First-principles data

PET-OMAD-S (machine-learned potential) gives LuMo5 in #123 ([100] axis strained by +1%, remaining dimensions unchanged) (remark: without LO-TO splitting) a maximum zone-center phonon frequency (no LO-TO splitting) of 248 cm^-1. GGA-PBEsol gives Bi4O7 in #2 (remark: doubtful) a static dielectric constant ε0 of 38. EV93 predicts that KLaSnF6 in P3 has a hole eff. mass (directional harmonic avg.) of 2.617 mₑ. HSE06 hybrid DFT gives V3W5 in #229 a DOS within ~0.2 eV of EF of 0.536 states/eV per atom. r2SCAN meta-GGA gives ScZr3N in #221 (remark: without LO-TO splitting) a maximum zone-center phonon frequency (no LO-TO splitting) of 467 cm^-1. rVV10 gives Hf2SnSSe5 in #156 (+1.6% strain applied along the [11-20] axis) (remark: without LO-TO splitting) a maximum zone-center phonon frequency (no LO-TO splitting) of 276 cm^-1. GGA-PBEsol gives GaB2P2Sb in P3m1 (at 5 GPa) a lowest zone-centre optic mode frequency (negative when imaginary) of 81.12 cm^-1. HSE06 hybrid DFT gives HfSeTe in #156 (at 4.5 gigapascals) a DOS within ~0.2 eV of EF of 0.103 states/eV per atom. HSE06 hybrid DFT predicts that NaCaLaH6 in P3 has a cell volume per atom of 13 Å^3/atom. LAK predicts that BaCoNiAs2 in I-4m2 (remark: doubtful: it includes the strain energy of another functional's geometry) has a formation enthalpy of -0.6 eV atom⁻¹. DFT-LDA gives TiTaCr4 in F-43m a DOS within ~0.2 eV of EF of 0.630 states/eV per atom. PET-MAD-S 1.6 (machine-learned potential) predicts that CsRbK2BeAs2 in R3m has an incompressibility of 16 GPa. GGA-PBEsol gives IrRhCu2 in #99 an elastic stiffness c13 of 190.6 GPa, an elastic stiffness c33 of 257.0 GPa, an elastic stiffness c44 of 142.6 GPa, a polarization-averaged intraband plasma energy of 4.794 eV, a free-carrier plasma energy in the ab plane of 4.826 eV and a c-axis Drude plasma frequency of 4.730 eV. r2SCAN meta-GGA gives TiZn in #51 (constrained to the TiAl lattice) a ρ(300 K) of 41 uOhm cm. r2SCAN meta-GGA predicts that K2PbTiTe4 in P2/m has a cell volume per atom of 34 Å^3/atom. GGA-PBEsol gives HgInPTe in #160 (+3% equibiaxial strain in (10-10), other strain components zero) a DOS within ~0.2 eV of EF of 0.050 states/eV per atom, a strain energy of 19.18 meV atom⁻¹ and an avg. in-plane stress (+ = tension) of 3.238 GPa. GGA-PBEsol predicts that MgCd2HgS4 in #121 has a calculated energy band gap of 1.1 eV. HISS+SOC gives SrRhSi in P4/nmm a cell volume per atom of 25 Å^3/atom. r2SCAN meta-GGA gives Nb2Ru2CN in #6 a cell volume per atom of 13 Å^3/atom. SevenNet-l3i5 (machine-learned potential) gives Y4CS2 in #65 a cell volume per atom of 23 Å^3/atom. HSE06 hybrid DFT predicts that Hf2ZnN in #194 (at 6 gigapascals) has a calculated energy band gap of 0.0 eV. GGA-PBEsol predicts that Zr6CuIn in #200 has a Hill-averaged Poisson ratio of 0.286, a polycrystalline P-wave velocity of 4.958 km s⁻¹, a polycrystalline transverse sound velocity of 2.714 km s⁻¹ and a ΘD (elastic) of 329.4 K. DFT-LDA predicts that Mg2V2I3Br5 in #8 (remark: not the ground state; doubtful: it includes the strain energy of another functional's geometry) has a ΔE_mix vs. P2/m MgVI4 and P2/m MgVBr4 of 8.775 meV atom⁻¹. GGA-PBEsol predicts that Ga4NP2As in #121 (remark: without LO-TO splitting) has a maximum zone-center phonon frequency (no LO-TO splitting) of 540 cm^-1.